Computed values

## Mg<sub>3</sub>CdO<sub>4</sub> [No. 31]
rSCAN results
theoretical largest E<sub>g</sub> near the Fermi energy: 2.756 eV
theoretical electronic gap between occupied and empty levels: 2.756 eV

## Hf2Zr2S5Se3 [P3m1], P substituting for S (site 5 of 5), 1 in 15
rVV10 results
remark: doubtful
cell spin magnetic moment: 0.118 μ_B
max. atomic spin moment m<sub>s</sub>: 0.031 μ_B

## Ir<sub>2</sub>Rh [No. 71], iron-on-rhodium substitution (Fe<sub>Rh</sub>), 1 out of 9
r2SCAN results
unit-cell parameter a: 2.708 Å
b lattice parameter: 3.824 Å
cell parameter along the c axis: 8.098 Å
average distance from the impurity site to the 12 nearest atoms: 2.685 Å
lattice volume change on a per-atom basis: -0.307 %

## MnGaB [No. 65], (1 1 0) slab, 5.5 Å thin film
HSE06 results
magnetic moment: 0.5 μB/atom

## LiYS<sub>2</sub> [No. 141], (0 0 1) slab, 11.0 Å thin film
r2SCAN+rVV10 results
ionization potential: 5.1 eV

## Zr<sub>4</sub>CO [No. 30]
HISS results
density of states within about 0.4 eV of the Fermi energy: 0.484 states/eV per atom

## CaRhSi [P4/nmm], (100) surface, 14.3 Å film
PBEsol results
work function φ: 3.5 eV

## Nb<sub>2</sub>Se<sub>3</sub> [No. 156], ultrathin sheet, N = 3 layers
r2SCAN+D3(BJ) results
cleaving energy: 0.5 J/m2

## ScO [No. 166], (11-20) slab, 9.8 Å thin film
HISS results
theoretical E<sub>gap</sub>: 0.0 eV

## MgCuP [No. 186]
rev-vdW-DF2 results
remark: doubtful: it includes the strain energy of another functional's geometry
formation energy from the elements: -0.4 eV atom⁻¹

## TaMoSe3Te [Pmm2], neutral Mo vacancy (next to 4 Se and 2 Te), 24-atom cell, from the pure elements
optB86b-vdW results
remark: doubtful: it includes the strain energy of another functional's geometry
formation energy: 2.6 eV

## BaCaZnIn [No. 216], zirconium-on-calcium substitution (Zr<sub>Ca</sub>), 1 out of 8
PBEsol results
remark: doubtful
density of states within about 0.4 eV of the Fermi energy: 0.727 states/eV per atom

## LaNiAl [No. 14], tin-on-aluminum substitution (Sn<sub>Al</sub>), 1 out of 8
r2SCAN+SOC results
remark: doubtful: it includes the strain energy of another functional's geometry
energy of substitution: -0.4 eV

## In<sub>3</sub>GaSe<sub>4</sub> [No. 8], lead-on-indium substitution (Pb<sub>In</sub>) (site 3 of 3), 1 out of 12
r2SCAN+D3(BJ) results
unit-cell parameter a: 8.009 Å
b lattice parameter: 33.42 Å
cell parameter along the c axis: 3.964 Å
average distance from the impurity site to the 4 nearest atoms: 2.815 Å
lattice volume change on a per-atom basis: 1.232 %

## K2TiWN4 [I-4, tetragonal], neutral antisite Ti on the K sublattice (site 1 of 2), 40-atom cell
PBEsol results
cell spin magnetic moment: 3 μ_B
max. atomic spin moment m<sub>s</sub>: 1.463 μ_B

## Ba2YMoO6 [Fm-3m], Co substituting for Y, 1 in 4
HSE06 results
remark: doubtful: the cells may be in different spin or electronic states, so their differences needn't come from the stated change
energy of substitution: 3.9 eV

## Co<sub>3</sub>Ni<sub>2</sub>Cu<sub>3</sub> [No. 160], manganese-on-cobalt substitution (Mn<sub>Co</sub>) (next to 9 Co and 3 Cu), doped with 8.33% manganese
PBEsol results
density of states within about 0.4 eV of the Fermi energy: 1.061 states/eV per atom
spin polarization near E<sub>F</sub>: -36.70 %
cell spin magnetic moment: 21.67 μ_B
max. atomic spin moment m<sub>s</sub>: 2.566 μ_B

## Pd<sub>5</sub>Au<sub>4</sub>Ag<sub>2</sub> [No. 2]
PET-MAD-S 1.6 (machine-learned potential) results
average volume per atom: 16 Å^3/atom

## Pt<sub>7</sub>Ga<sub>2</sub>Sn [No. 139]
PBEsol results
formation energy from the elements: -0.4 eV atom⁻¹

## Ba<sub>3</sub>SiO<sub>5</sub> [No. 215], neutral helium interstitial (He<sub>i</sub>), 36-atom supercell
evGW0@r2SCAN results
remark: doubtful: the cells may differ in a second way, such as a distortion that only some of them made, so their differences needn't come from the stated change
theoretical largest E<sub>g</sub> near the Fermi energy: 4.796 eV
theoretical electronic gap between occupied and empty levels: 4.796 eV

## BaMg<sub>2</sub>InGa [No. 107], neutral vacant magnesium site (Va<sub>Mg</sub>), 25-atom supercell
r2SCAN results
average outward breathing displacement of the defect's nearest neighbours: 0.041 Å
largest host-atom relaxation distance: 0.135 Å

## BaPtNiAl<sub>5</sub> [No. 44]
r2SCAN results
average volume per atom: 19 Å^3/atom

## NbFeCo4 [F-43m]
r2SCAN results
density of states within about 0.4 eV of the Fermi energy: 1.073 states/eV per atom
spin polarization near E<sub>F</sub>: -56.59 %
max. atomic spin moment m<sub>s</sub>: 2.973 μ_B

## TaW2 [P63/mmc]
HSE06 results
density of states within about 0.4 eV of the Fermi energy: 0.552 states/eV per atom
shear modulus (VRH average): 104.4 GPa
isotropic Young's modulus in the Voigt–Reuss–Hill (VRH) scheme: 278.2 GPa
C11: 443.2 GPa
C12: 198.2 GPa
C13: 194.6 GPa

## SrPb<sub>2</sub>O<sub>2</sub>Cl<sub>2</sub> [No. 12]
r2SCAN+rVV10 results
formation energy from the elements: -2.0 eV atom⁻¹

## Mg<sub>2</sub>Sc<sub>3</sub>Ag [No. 123], neutral hydrogen interstitial (H<sub>i</sub>), 24-atom supercell, referenced to the pure elements
optB88-vdW results
remark: doubtful: it includes the strain energy of another functional's geometry
formation energy: -0.4 eV

## Y<sub>2</sub>Co<sub>2</sub>Ga [No. 127], neutral vacant cobalt site (Va<sub>Co</sub>), 30-atom supercell
r2SCAN results
density of states within about 0.4 eV of the Fermi energy: 0.762 states/eV per atom
spin polarization near E<sub>F</sub>: -29.15 %
cell spin magnetic moment: 10.4 μ_B
max. atomic spin moment m<sub>s</sub>: 1.521 μ_B

## MnPt<sub>6</sub>Zn<sub>5</sub> [No. 65], (0 1 0) slab, 18.1 Å thin film
PBEsol results
remark: not the ground state
magnetic moment: 0.4 μB/atom

## WMoSe<sub>2</sub>Te<sub>2</sub> [No. 164], niobium-on-tungsten substitution (Nb<sub>W</sub>), 1 out of 6
rVV10 results
remark: doubtful
cell spin magnetic moment: 0.231 μ_B
max. atomic spin moment m<sub>s</sub>: 0.050 μ_B

## La<sub>2</sub>Cu<sub>3</sub>Ga<sub>4</sub>Ge [No. 115]
LDA results
density of states within about 0.4 eV of the Fermi energy: 0.402 states/eV per atom

## Ba<sub>3</sub>InSe<sub>4</sub>Br [No. 69], sulfur-on-bromine substitution (S<sub>Br</sub>), 1 out of 4
HSE06 results
remark: doubtful: a missing or small moment may come from starting with too little spin, or none
energy of substitution: 2.8 eV

## KLiS [No. 194], (11-20) slab, 6.2 Å thin film
r2SCAN results
γ<sub>surf</sub>: 0.6 J/m2